Within GGA-PBEsol, the MgZnO₂ (11-20) surface (space group R-3m, No. 166) (film 9.0 angstroms in thickness) is found to have an ionization potential of 4.85 eV.
Within r²SCAN, a neutral vacancy on the aluminum sublattice (site 1 of 2) in C14 ZrAl₂ (36-atom simulation cell) is found to have a density of states within about 0.4 eV of the Fermi level of 0.487 states/eV per atom.
Bi₄Sb₄S₆Te₃Se₃ (space group Pm, No. 6) was studied in HSE06@PBE, where its calculated band gap equals 0.55 eV.
Tellurium-site bismuth (site 2 of 3) in Mg₄STe₃ (space group P3m1, No. 156) (1 of 12 replaced) was studied in r²SCAN (remark: doubtful: the moment doesn't fit the electron count, so bands are partly filled on this k-mesh), where its net spin moment of the cell equals 0.778 μB and its largest spin moment on one atom equals 0.261 μB.